Formula  Space group  Case  Functional  Result  measured
NbTi₃O₈  Pmm2  biaxially strained by -2.4% in the (010) plane  r2SCAN meta-GGA  strain energy per atom 13.10 meV per atom; avg. in-plane stress (+ = tension) -4.820 GPa  -
TaWMoN₃  R3  biaxially strained by +1.5% in the (0001) plane  PW91  near-Fermi-level density of states (DOS, window half-width ≈ 0.2 eV) 0.520 states/eV per atom  -
romarchite (SnO)  -  optimized starting from the Cmca phase  rev-vdW-DF2  total-energy difference E − E_Cmc21 -118.7 meV per atom  -
GeF₂  P2₁2₁2₁  uniaxially strained by +4.5% along [001]  rev-vdW-DF2  computed band-gap energy 4.09 eV  -
InGa₃O₆  Cm  -  PBE+D3(BJ)  computed band-gap energy 1.69 eV  (In0.25Ga0.75)2O3 (alloy): band gap 4.55 eV (film)
HfPtSi  F4̄3m  biaxially strained by +1% in the (110) plane  DFT (PBE)  strain energy per atom 3.102 meV per atom; avg. in-plane stress (+ = tension) 2.629 GPa  -
Co₆PdGaN₂  P4/mmm  shear strain of +4.5% between the [110] and [001] directions  DFT (PBE)  magnetic moment per atom 0.70 μ_B/atom  -
TaNbRu₂  P4/mmm  -  DFT (PBE)  elastic-constant Debye temperature TD 345.6 K  -